First-principles data

a-SiOₓ (x = 1.75, Si40O70 model), reaction Si-O + H2O → Si-OH + H-O of one molecule with one Si-O bond, mean over 3 typical bonds
functional: PBE0-D3(BJ) on r2SCAN+rVV10 geometries
remark: the same calculation in r2SCAN+rVV10 missed its lab check on reaction energies; the glass is a bond-switching model
reaction energy relative to the gas-phase molecule and the pristine glass (negative = exothermic): 0.68 eV

half-Heusler MgNiBi (F-43m, no. 216)
functional: r2SCAN+SOC
remark: not checked against measurements
e-ph coupling constant: 0.274
transport electron-phonon coupling constant λ_tr: 0.266
ω_ln (log-averaged phonon frequency): 14.1 meV

α-quartz silicon(IV) oxide (P3221, no. 154), sulfur–sulfur complex (S_O–S_O), charge +2
functional: DFT-r2SCAN
remark: such values missed their lab check; the frozen core may make Si's shifts 10 to 20% too large
initial-state Si 2p core-level binding-energy shift relative to the perfect crystal, averaged over 2 atoms 2.5 Å from the defect center: 2.29 eV
initial-state Si 2p core-level binding-energy shift relative to the perfect crystal, averaged over 2 atoms 3.1 Å from the defect center: 2.48 eV

Cl on O's site in amorphous In-Zn oxide (In:Zn = 1:2)
functional: DD-PBE0
remark: a learned potential made the glass; not checked against measurements; some of its traps are shallow in r2SCAN, and may ionise in a larger cell
std. dev. of the charge-state transition level ε(+1/-1) over sites: 0.49 eV